First-principles data

- hydrolysis of the Ga–Sb bond in the GaSb cluster model GaCl$_2$(H$_2$O)-SbH$_2$ by H2O in aqueous solution, hydrolysis pathway, in pure water, 3 extra water molecules treated explicitly: ωB97M-V/SMD//B3LYP-D4 (remark: this method missed its lab check; includes the metal's uptake of water; the metal may hold too few waters) relative electronic energy of the pre-reactive complex (separated reactants set to zero) -52.4 kJ/mol, electronic energy of the first transition state relative to the separated reactants (H transfer) 54.6 kJ/mol, electronic energy of the intermediate relative to the separated reactants (with the bond whole and no new group other than water on the metal) 17.4 kJ/mol, TS2 electronic energy (Ga-Sb bond breaks, vs. free reactants) 29.1 kJ/mol, electronic energy of the product complex relative to the isolated reactants -22.1 kJ/mol
- aqueous cleavage of the Si-Si bond of SiH(OH)-SiH2 in the ring SiH(OH)(SiH2)3 (a cluster model of amorphous silicon) by water, adduct-free direct route in pure H₂O, 3 explicit waters in addition to the reactants: ωB97M-V/SMD//B3LYP-D4 (remark: this method missed its lab check) relative electronic energy of the pre-reactive complex (separated reactants set to zero) -29.2 kJ/mol, electronic energy of the first transition state relative to the separated reactants (Si-O forms, Si-Si breaks and H transfer) 20.7 kJ/mol, electronic energy change from the separated reactants to the intermediate in which the bond is broken and the central atom bears a new group -24.9 kJ/mol, TS2 electronic energy (2 × H transfer, vs. free reactants) -11.6 kJ/mol, electronic energy of the product complex relative to the isolated reactants -170.2 kJ/mol
- aqueous-phase oxidation by the HO$_2$⁻ anion of the Ge–H bond in SiGe modeled as a GeH(SiH$_3$)(OH)–H cluster, 3 additional explicit water molecules, 1 M etchant, stepwise oxidation: ωB97M-V/SMD//B3LYP-D4 (remark: this method missed its lab check) relative electronic energy of the pre-reactive complex (separated reactants set to zero) -35.4 kJ/mol, E$_{el}$(adduct intermediate) − E$_{el}$(separated reactants) -40.6 kJ/mol, electronic energy of the product complex relative to the isolated reactants -419.4 kJ/mol
- aqueous Si(SiH$_3$)(OH)$_2$-H + OH⁻ reaction (Si-H cleavage, Si cluster model), explicit solvation by 3 further H2O, 1 mol dm⁻³ etchant, by an associative mechanism: ωB97M-V/SMD//B3LYP-D4 (remark: this method missed its lab check) relative electronic energy of the pre-reactive complex (separated reactants set to zero) -87.2 kJ/mol, relative electronic energy of TS1 (Si–O bond forming, separated reactants = 0) -46.2 kJ/mol, electronic energy of formation of the first intermediate (adduct) from the isolated reactants -70.0 kJ/mol, TS2 electronic energy (Si-H bond breaks, vs. free reactants) -41.4 kJ/mol, electronic energy of the bond-cleaved second intermediate (new substituent at the center) measured from the reactants at infinite separation -58.1 kJ/mol, ΔE(TS3, H transfer) relative to isolated reactants -52.5 kJ/mol
- Ge–O bond cleavage in Ge(OH)$_3$-OGeH$_3$ (a cluster model of GeO$_2$) by H$_2$O$_2$ in aqueous solution with the reagent's O–O bond left intact, explicit solvation by 3 further H2O, 1 mol dm⁻³ etchant, by an associative mechanism: ωB97M-V/SMD//B3LYP-D4 (remark: this method missed its lab check) relative electronic energy of the pre-reactive complex (separated reactants set to zero) -48.2 kJ/mol, electronic energy of formation of the first intermediate (adduct) from the isolated reactants -17.0 kJ/mol, E$_{el}$(TS2, H transfer) − E$_{el}$(separated reactants) -7.5 kJ/mol, ΔE$_{elec}$ of INT2 (adduct) vs. separated reactants -12.3 kJ/mol, ΔE(TS3, H transfer) relative to isolated reactants -12.5 kJ/mol, electronic energy ΔE of the third reaction intermediate (adduct) measured from the separated reactants -29.8 kJ/mol
- cleavage of the Ga–P bond by H$_3$PO$_4$ in water for the Ga(OH)$_2$(H$_2$O)-PH$_2$ cluster model of GaP, microsolvated by 3 extra waters, 1 mol/L etchant, metal binds the entering ligand first: ωB97M-V/SMD//B3LYP-D4 (remark: this method missed its lab check; includes the metal's uptake of water; the metal may hold too few waters) relative electronic energy of the pre-reactive complex (separated reactants set to zero) -97.1 kJ/mol, relative electronic energy of TS1 (Ga–O bond forming, separated reactants = 0) -72.3 kJ/mol, electronic energy of intermediate I1 (bond retained, non-aqua ligand newly attached to the metal) measured from the separated-reactant limit -114.8 kJ/mol, TS2 electronic energy (2 × H transfer, vs. free reactants) -30.8 kJ/mol, ΔE$_{el}$ of INT2 vs. separated reactants (scissile bond intact, new non-aqua ligand on the metal) -92.2 kJ/mol, ΔE(TS3, Ga–P cleavage) relative to isolated reactants -92.4 kJ/mol
- aqueous cleavage of the Si-H bond of Si(OSiH3)3-H (a cluster model of silicon's native oxide) by HF with H3O⁺, reactants plus 3 explicit H2O, preformed etchant complex conc. 1 M, associative mechanism: ωB97M-V/SMD//B3LYP-D4 (remark: this method missed its lab check) relative electronic energy of the pre-reactive complex (separated reactants set to zero) -32.3 kJ/mol, electronic energy of the first saddle point (Si–F bond making with 2 H transfers) relative to the separated-reactant asymptote -2.3 kJ/mol, E$_{el}$(adduct intermediate) − E$_{el}$(separated reactants) -14.1 kJ/mol, ΔE$_{el}$(TS2, Si–H cleavage + H transfer) vs. separated reactants 24.4 kJ/mol, electronic energy of the product complex relative to the isolated reactants -117.0 kJ/mol
- Ge–Ge bond oxidation by H$_2$O$_2$ in water (Ge(GeH$_3$)(SiH$_3$)(OH)-GeH$_3$ cluster model of SiGe), 3 additional explicit water molecules, 1 M etchant, stepwise oxidation: ωB97M-V/SMD//B3LYP-D4 (remark: this method missed its lab check) relative electronic energy of the pre-reactive complex (separated reactants set to zero) -39.4 kJ/mol, electronic energy of the first saddle point (Ge–O bond making with 3 H transfers) relative to the separated-reactant asymptote 57.1 kJ/mol, E$_{el}$(adduct intermediate) − E$_{el}$(separated reactants) 53.6 kJ/mol, electronic energy of the second transition state relative to the separated reactants (Ge-O forms, Ge-Ge breaks, O-O breaks and H transfer) 93.9 kJ/mol, electronic energy of the product complex relative to the isolated reactants -409.2 kJ/mol
- aqueous cleavage of the As-O bond of As(OH)2-OAs(OH)2 (a cluster model of the native oxide of a III-V compound of As) by F⁻, explicit solvation by 3 further H2O, 1 mol dm⁻³ etchant, by an associative mechanism: ωB97M-V/SMD//B3LYP-D4 (remark: this method missed its lab check) relative electronic energy of the pre-reactive complex (separated reactants set to zero) -62.0 kJ/mol, E$_{el}$(adduct intermediate) − E$_{el}$(separated reactants) -15.8 kJ/mol, TS2 electronic energy (As-O bond breaks, vs. free reactants) -1.7 kJ/mol, electronic energy of the product complex relative to the isolated reactants -36.6 kJ/mol
- the aqueous cleavage of the In-O bond of InF2(H2O)-OIn(OH)2(H2O) (a cluster model of In2O3) by HF with H3O⁺, 3 further explicit waters, etchant at 1 mol/L, its parts already together, a path on which the metal first binds the new group: ωB97M-V/SMD//B3LYP-D4 (remark: this method missed its lab check; includes the metal's uptake of water; the metal may hold too few waters; forms with a further bridge, which can be much lower, were left out) relative electronic energy of the pre-reactive complex (separated reactants set to zero) -234.4 kJ/mol, relative electronic energy of TS1 (In–F bond forming, separated reactants = 0) -208.9 kJ/mol, electronic energy of the uncleaved intermediate with a new non-water group attached to the metal, relative to the sum of the isolated reactant energies -245.7 kJ/mol, TS2 electronic energy (In-O bond breaks, vs. free reactants) -194.5 kJ/mol, electronic energy of the product complex relative to the isolated reactants -188.7 kJ/mol
- reaction of the SiO$_2$ model cluster Si(OH)F$_2$-OSiH$_3$ with HF$_2$⁻ and NH$_4$⁺ in water that breaks the Si–O bond, reactants plus 3 explicit H2O, preformed etchant complex conc. 1 M, associative mechanism: ωB97M-V/SMD//B3LYP-D4 (remark: this method missed its lab check) relative electronic energy of the pre-reactive complex (separated reactants set to zero) -40.4 kJ/mol, relative electronic energy of TS1 (Si–F bond forming, separated reactants = 0) -41.3 kJ/mol, electronic energy of formation of the first intermediate (adduct) from the isolated reactants -71.9 kJ/mol, electronic energy of the second transition state relative to the separated reactants (Si-F forms and 3 H transfers) -39.8 kJ/mol, ΔE$_{elec}$ of INT2 (adduct) vs. separated reactants -100.7 kJ/mol, E$_{rel}$ of TS3 (2 H transfers, electronic energy, zero at isolated reactants) -63.2 kJ/mol
- aqueous-phase Si–C scission by HF$_2$⁻ in the Si(CH$_2$SiH$_3$)$_2$(OH)-CH$_2$SiH$_3$ cluster model of SiC or SiCO, explicit solvation by 3 further H2O, 1 mol dm⁻³ etchant, by an associative mechanism: ωB97M-V/SMD//B3LYP-D4 (remark: this method missed its lab check) relative electronic energy of the pre-reactive complex (separated reactants set to zero) -39.5 kJ/mol, relative electronic energy of TS1 (Si–F bond forming, separated reactants = 0) 10.6 kJ/mol, E$_{el}$(adduct intermediate) − E$_{el}$(separated reactants) -3.0 kJ/mol, electronic energy of the second transition state (Si–C bond breaking with hydrogen transfer) with respect to the isolated reactants 99.3 kJ/mol, electronic energy of the product complex relative to the isolated reactants -135.0 kJ/mol
- Si–N bond-breaking reaction between HF$_2$⁻ and a cluster mimicking silicon nitride (Si(NH$_2$)$_2$F-NHSiH$_3$) under aqueous conditions, explicit solvation by 2 further H2O, 1 mol dm⁻³ etchant, by an associative mechanism: ωB97M-V/SMD//B3LYP-D4 (remark: this method missed its lab check) relative electronic energy of the pre-reactive complex (separated reactants set to zero) -33.9 kJ/mol, relative electronic energy of TS1 (Si–F bond forming, separated reactants = 0) -8.5 kJ/mol, electronic energy of formation of the first intermediate (adduct) from the isolated reactants -52.8 kJ/mol, TS2 electronic energy (2 × H transfer, vs. free reactants) -45.3 kJ/mol, ΔE$_{elec}$ of INT2 (adduct) vs. separated reactants -106.2 kJ/mol, electronic energy change from the separated reactants to the third transition state, in which a new Si–F bond is formed -43.9 kJ/mol
- the aqueous cleavage of the Ti-O bond of Ti(OH)3-OTi(OH)3 (a cluster model of TiO2) by HBr, 3 further explicit waters, etchant at 1 mol/L, its parts already together, a path on which the metal first binds the new group: ωB97M-V/SMD//B3LYP-D4 (remark: this method missed its lab check; includes the metal's uptake of water; the metal may hold too few waters; forms with a further bridge, which can be much lower, were left out) relative electronic energy of the pre-reactive complex (separated reactants set to zero) -98.5 kJ/mol, electronic energy of TS1 (Ti–Br bond formation and H transfer) relative to the separated reactants -26.4 kJ/mol, electronic energy of the uncleaved intermediate with a new non-water group attached to the metal, relative to the sum of the isolated reactant energies -70.3 kJ/mol, TS2 electronic energy (Ti-O bond breaks, vs. free reactants) -54.2 kJ/mol, electronic energy of the product complex relative to the isolated reactants -57.0 kJ/mol
- HF-assisted Si(NHSiH$_3$)$_2$(OH)-NHSiH$_3$ + H2O reaction (aqueous Si–N cleavage, silicon nitride cluster model), explicit solvation by 3 further H2O, 1 mol dm⁻³ etchant, by an associative mechanism: ωB97M-V/SMD//B3LYP-D4 (remark: this method missed its lab check) relative electronic energy of the pre-reactive complex (separated reactants set to zero) -37.3 kJ/mol, relative electronic energy of TS1 (Si–O bond forming, separated reactants = 0) -15.0 kJ/mol, E$_{el}$(adduct intermediate) − E$_{el}$(separated reactants) -33.8 kJ/mol, electronic energy of the second transition state (Si–N bond breaking with hydrogen transfer) with respect to the isolated reactants -30.8 kJ/mol, electronic energy of the product complex relative to the isolated reactants -88.5 kJ/mol
- hydrolysis of the Si–N bond in the SiCN cluster model Si(OH)$_3$-N(CH$_3$)$_2$ by H2O in aqueous solution, associative pathway in pure water, 3 extra explicit H2O: ωB97M-V/SMD//B3LYP-D4 (remark: this method missed its lab check) relative electronic energy of the pre-reactive complex (separated reactants set to zero) -59.3 kJ/mol, electronic energy of the first saddle point (Si–O bond making with 2 H transfers) relative to the separated-reactant asymptote -11.4 kJ/mol, E$_{el}$(adduct intermediate) − E$_{el}$(separated reactants) -83.2 kJ/mol, electronic energy of the second transition state (Si–N bond breaking with hydrogen transfer) with respect to the isolated reactants -61.3 kJ/mol, electronic energy of the product complex relative to the isolated reactants -110.9 kJ/mol
- H$_3$O⁺-assisted cleavage of the Si–N bond of Si(OH)$_3$-NH$_2$ (a Si3N4 model cluster) by H$_3$PO$_4$ in water, reactants plus 3 explicit H2O, preformed etchant complex conc. 1 M, associative mechanism: ωB97M-V/SMD//B3LYP-D4 (remark: this method missed its lab check) relative electronic energy of the pre-reactive complex (separated reactants set to zero) -89.0 kJ/mol, relative electronic energy of TS1 (Si–O bond forming, separated reactants = 0) -89.7 kJ/mol, E$_{el}$(adduct intermediate) − E$_{el}$(separated reactants) -120.5 kJ/mol, electronic energy of the second transition state (Si–N bond breaking with hydrogen transfer) with respect to the isolated reactants -79.4 kJ/mol, electronic energy of the product complex relative to the isolated reactants -155.2 kJ/mol
- aqueous reaction Si(NHSiH$_3$)$_2$(OH)-OSiH$_3$ + H$_3$O⁺ (acid hydrolysis of the Si-O bond, silicon oxynitride cluster model), explicit solvation by 3 further H2O, 1 mol dm⁻³ etchant, by an associative mechanism: ωB97M-V/SMD//B3LYP-D4 (remark: this method missed its lab check) relative electronic energy of the pre-reactive complex (separated reactants set to zero) -40.9 kJ/mol, relative electronic energy of TS1 (Si–O bond forming, separated reactants = 0) -34.0 kJ/mol, electronic energy of formation of the first intermediate (adduct) from the isolated reactants -52.0 kJ/mol, TS2 electronic energy (3 × H transfer, vs. free reactants) -21.5 kJ/mol, ΔE$_{elec}$ of INT2 (adduct) vs. separated reactants -84.7 kJ/mol, electronic energy change from the separated reactants to the third transition state, in which a new Si–O bond is formed -44.6 kJ/mol
- the aqueous cleavage of the Si-O bond of Si(NH2)(OH)2-OSiH3 (a cluster model of silicon oxynitride) by H3PO4, 3 further explicit waters, etchant at 1 mol/L, associative path: ωB97M-V/SMD//B3LYP-D4 (remark: this method missed its lab check) relative electronic energy of the pre-reactive complex (separated reactants set to zero) -75.7 kJ/mol, electronic energy of formation of the first intermediate (adduct) from the isolated reactants -119.6 kJ/mol, E$_{el}$(TS2, H transfer) − E$_{el}$(separated reactants) -56.9 kJ/mol, ΔE$_{elec}$ of INT2 (adduct) vs. separated reactants -65.6 kJ/mol, ΔE(TS3, Si–O cleavage) relative to isolated reactants -49.0 kJ/mol, electronic energy of the product complex relative to the isolated reactants -55.7 kJ/mol
- Si-Si bond cleavage in SiH$_2$(OH)-SiH$_2$OH (a cluster model of silicon) by F⁻ in aqueous solution, explicit solvation by 3 further H2O, 1 mol dm⁻³ etchant, by an associative mechanism: ωB97M-V/SMD//B3LYP-D4 (remark: this method missed its lab check) relative electronic energy of the pre-reactive complex (separated reactants set to zero) -60.9 kJ/mol, relative electronic energy of TS1 (Si–F bond forming, separated reactants = 0) -43.4 kJ/mol, electronic energy of formation of the first intermediate (adduct) from the isolated reactants -53.0 kJ/mol, electronic energy of TS2 (Si–Si bond cleavage) relative to separated reactants -9.2 kJ/mol, electronic energy of the bond-cleaved second intermediate (new substituent at the center) measured from the reactants at infinite separation -16.3 kJ/mol, ΔE(TS3, H transfer) relative to isolated reactants -9.7 kJ/mol
- aqueous cleavage of the Ge-Si bond of Ge(OSiH3)2(SiH3)-SiH3 (a cluster model of SiGe under its native oxide) by HF, explicit solvation by 3 further H2O, 1 mol dm⁻³ etchant, by an associative mechanism: ωB97M-V/SMD//B3LYP-D4 (remark: this method missed its lab check) relative electronic energy of the pre-reactive complex (separated reactants set to zero) -28.6 kJ/mol, electronic energy of the first saddle point (Ge–F bond making with 2 H transfers) relative to the separated-reactant asymptote -11.8 kJ/mol, E$_{el}$(adduct intermediate) − E$_{el}$(separated reactants) -16.4 kJ/mol, electronic energy of the second transition state (Ge–Si bond breaking with hydrogen transfer) with respect to the isolated reactants 99.1 kJ/mol, electronic energy of the product complex relative to the isolated reactants -58.9 kJ/mol
- the aqueous cleavage of the Ti-O bond of Ti(OH)3-OTi(OH)3 (a cluster model of TiO2) by Cl⁻, 3 further explicit waters, etchant at 1 mol/L, a path on which the metal first binds the new group: ωB97M-V/SMD//B3LYP-D4 (remark: this method missed its lab check; includes the metal's uptake of water; the metal may hold too few waters; forms with a further bridge, which can be much lower, were left out) relative electronic energy of the pre-reactive complex (separated reactants set to zero) -75.0 kJ/mol, relative electronic energy of TS1 (Ti–Cl bond forming, separated reactants = 0) -25.4 kJ/mol, electronic energy of the uncleaved intermediate with a new non-water group attached to the metal, relative to the sum of the isolated reactant energies -51.2 kJ/mol, TS2 electronic energy (Ti-O bond breaks, vs. free reactants) -20.7 kJ/mol, electronic energy of the product complex relative to the isolated reactants -32.0 kJ/mol
- the aqueous cleavage of the Si-Cl bond of Si(OH)3-Cl by F⁻, 3 further explicit waters, etchant at 1 mol/L, associative path: ωB97M-V/SMD//B3LYP-D4 (remark: this method missed its lab check) relative electronic energy of the pre-reactive complex (separated reactants set to zero) -66.7 kJ/mol, relative electronic energy of TS1 (Si–F bond forming, separated reactants = 0) -51.7 kJ/mol, E$_{el}$(adduct intermediate) − E$_{el}$(separated reactants) -86.8 kJ/mol, TS2 electronic energy (Si-Cl bond breaks, vs. free reactants) -85.0 kJ/mol, electronic energy of the product complex relative to the isolated reactants -144.9 kJ/mol
- H$_3$O⁺-assisted cleavage of the Si–N bond of Si(NHSiH$_3$)(OH)$_2$-NHSiH$_3$ (a Si3N4 model cluster) by HF in water, reactants plus 3 explicit H2O, preformed etchant complex conc. 1 M, associative mechanism: ωB97M-V/SMD//B3LYP-D4 (remark: this method missed its lab check) relative electronic energy of the pre-reactive complex (separated reactants set to zero) -61.6 kJ/mol, relative electronic energy of TS1 (Si–F bond forming, separated reactants = 0) -46.1 kJ/mol, electronic energy of formation of the first intermediate (adduct) from the isolated reactants -106.4 kJ/mol, E$_{el}$(TS2, H transfer) − E$_{el}$(separated reactants) -81.6 kJ/mol, ΔE$_{elec}$ of INT2 (adduct) vs. separated reactants -132.9 kJ/mol, electronic energy of the product complex relative to the isolated reactants -141.9 kJ/mol
- aqueous cleavage of the Si-C bond of Si(OH)3-CH2SiH3 (a cluster model of SiC or SiCO) by HF with H3O⁺, 3 further explicit waters, etchant at 1 mol/L, its parts already together, dissociative path: ωB97M-V/SMD//B3LYP-D4 (remark: this method missed its lab check) relative electronic energy of the pre-reactive complex (separated reactants set to zero) -43.8 kJ/mol, electronic energy of the first transition state relative to the separated reactants (H transfer) 86.6 kJ/mol, electronic energy of the first intermediate relative to the separated reactants (with the bond whole) 68.7 kJ/mol, electronic energy of the second intermediate relative to the separated reactants (with the bond broken and nothing in its place) 59.1 kJ/mol, electronic energy of the product complex relative to the isolated reactants -149.6 kJ/mol
- H$_3$O⁺-mediated hydrolysis of the Si–C bond of the SiC or SiCO model cluster Si(OH)$_3$-CH(SiH$_3$)$_2$ in water, 3 more waters included explicitly, 1 mol dm⁻³ etchant, proceeds dissociatively: ωB97M-V/SMD//B3LYP-D4 (remark: this method missed its lab check; probably too high, as the hydronium must stay beside the bond) relative electronic energy of the pre-reactive complex (separated reactants set to zero) -40.6 kJ/mol, electronic energy of the first transition state relative to the separated reactants (H transfer) 111.0 kJ/mol, electronic energy of the first intermediate relative to the separated reactants (with the bond whole) 95.3 kJ/mol, TS2 electronic energy (Si-C bond breaks, vs. free reactants) 100.8 kJ/mol, electronic energy of the second intermediate relative to the separated reactants (with the bond broken and nothing in its place) 64.1 kJ/mol, electronic energy of the product complex relative to the isolated reactants -103.7 kJ/mol
- the aqueous cleavage of the Sn-O bond of Sn(OH)3-OSn(OH)3 (a cluster model of SnO2) by HCl, 3 further explicit waters, etchant at 1 mol/L, its parts already together, a path on which the metal first binds the new group: ωB97M-V/SMD//B3LYP-D4 (remark: this method missed its lab check; includes the metal's uptake of water; the metal may hold too few waters; forms with a further bridge, which can be much lower, were left out) relative electronic energy of the pre-reactive complex (separated reactants set to zero) -171.8 kJ/mol, electronic energy of TS1 (Sn–Cl bond formation and H transfer) relative to the separated reactants -153.2 kJ/mol, electronic energy of the uncleaved intermediate with a new non-water group attached to the metal, relative to the sum of the isolated reactant energies -204.0 kJ/mol, TS2 electronic energy (Sn-O bond breaks, vs. free reactants) -162.2 kJ/mol, electronic energy of the product complex relative to the isolated reactants -172.6 kJ/mol
- aqueous cleavage of the Si-O bond of Si(CH2NH2)(OH)2-OSiH3 (a cluster model of a low-k film or a silane's monolayer) by HF with H3O⁺, reactants plus 3 explicit H2O, preformed etchant complex conc. 1 M, associative mechanism: ωB97M-V/SMD//B3LYP-D4 (remark: this method missed its lab check) relative electronic energy of the pre-reactive complex (separated reactants set to zero) -139.1 kJ/mol, relative electronic energy of TS1 (Si–F bond forming, separated reactants = 0) -119.6 kJ/mol, electronic energy of formation of the first intermediate (adduct) from the isolated reactants -137.4 kJ/mol, E$_{el}$(TS2, H transfer) − E$_{el}$(separated reactants) -128.6 kJ/mol, ΔE$_{elec}$ of INT2 (adduct) vs. separated reactants -132.2 kJ/mol, ΔE(TS3, Si–O cleavage) relative to isolated reactants -130.3 kJ/mol
- Zr–N bond cleavage in Zr(OH)$_3$-NH$_2$ (a cluster model of the oxidized zirconium nitride surface) by F⁻ in aqueous solution, microsolvated by 3 extra waters, 1 mol/L etchant, metal binds the entering ligand first: ωB97M-V/SMD//B3LYP-D4 (remark: this method missed its lab check; includes the metal's uptake of water; the metal may hold too few waters) relative electronic energy of the pre-reactive complex (separated reactants set to zero) -151.7 kJ/mol, relative electronic energy of TS1 (Zr–F bond forming, separated reactants = 0) -117.6 kJ/mol, electronic energy of the uncleaved intermediate with a new non-water group attached to the metal, relative to the sum of the isolated reactant energies -174.9 kJ/mol, TS2 electronic energy (Zr-N bond breaks, vs. free reactants) -142.8 kJ/mol, electronic energy of the product complex relative to the isolated reactants -166.4 kJ/mol
- Si–C bond hydrolysis of the low-k SiCOH model cluster Si(OSiH$_3$)$_2$(OH)-CH$_3$ in liquid water, associative pathway in pure water, 3 extra explicit H2O: ωB97M-V/SMD//B3LYP-D4 (remark: this method missed its lab check) relative electronic energy of the pre-reactive complex (separated reactants set to zero) -35.0 kJ/mol, electronic energy of the first saddle point (Si–O bond making with 2 H transfers) relative to the separated-reactant asymptote 51.9 kJ/mol, E$_{el}$(adduct intermediate) − E$_{el}$(separated reactants) 41.9 kJ/mol, electronic energy of the second transition state (Si–C bond breaking with hydrogen transfer) with respect to the isolated reactants 147.1 kJ/mol, electronic energy of the product complex relative to the isolated reactants -116.1 kJ/mol
- Ge-O bond cleavage in GeH$_3$-OH by HF$_2$⁻ in aqueous solution, explicit solvation by 3 further H2O, 1 mol dm⁻³ etchant, by an associative mechanism: ωB97M-V/SMD//B3LYP-D4 (remark: this method missed its lab check) relative electronic energy of the pre-reactive complex (separated reactants set to zero) -30.9 kJ/mol, E$_{el}$(adduct intermediate) − E$_{el}$(separated reactants) -35.9 kJ/mol, electronic energy of the product complex relative to the isolated reactants -48.1 kJ/mol
- Ga-O bond-breaking reaction in wet etching of Ga silicate (cluster model [Ga(OH)$_3$-OSi(OH)$_3$]⁻) by aqueous HCl, 3 additional explicit water molecules, 1 M preassociated etchant, incoming ligand binds to the metal first: ωB97M-V/SMD//B3LYP-D4 (remark: this method missed its lab check; includes the metal's uptake of water; the metal may hold too few waters; forms with a further bridge, which can be much lower, were left out) relative electronic energy of the pre-reactive complex (separated reactants set to zero) -100.0 kJ/mol, electronic energy of the uncleaved intermediate with a new non-water group attached to the metal, relative to the sum of the isolated reactant energies -116.4 kJ/mol, electronic energy of the second transition state (Ga–O bond breaking with hydrogen transfer) with respect to the isolated reactants -59.4 kJ/mol, electronic energy of the product complex relative to the isolated reactants -101.0 kJ/mol